Simulation summary

BaFLiSe (No. 129) by WC -> lowest optical phonon at the zone centre (negative if imaginary) 80.36 cm⁻¹
Al (P6/mmm) by HSE03 -> calculated band gap 0.00 eV [measured: Al (Fm-3m): band gap 0 eV (a metal, no gap)]
Ge4MnNi3Sc2 (No. 115), lattice fixed to that of Y2Ni3MnGe4 by DFT-LDA -> density of states within about 0.2 eV of the Fermi level 0.642 states/eV per atom, spin polarisation near the Fermi level 3.64 %, largest spin moment on one atom 2.118 μB
Bi4Co3IrTi4 (No. 215) by r2SCAN meta-GGA -> volume 18.6 Å³/atom